optB86b-vdW on r2SCAN geometries gives V migration by the interstitial mechanism in TiB2 in P6/mmm (remark: not checked against measurements; may not be converged with the cell's size) a solution energy at the highest saddle (against bulk V) of 10.40 eV.
RPBE on r2SCAN geometries predicts that Mgᵢ migration in hexagonal HfB₂ in P6/mmm (remark: not checked against measurements; may not be converged with the cell's size) has a solution energy at the highest saddle (against bulk Mg) of 13.61 eV.